Computed values

WC run on Al2C2NbZr3 in P3m1, +2% biaxial strain in (0001), no Poisson relaxation finished: electronic density of states near the Fermi level (within about 0.2 eV) = 0.382 states/eV per atom, strain energy Es = 13.58 meV per atom, average in-plane stress (tensile positive) = 6.243 GPa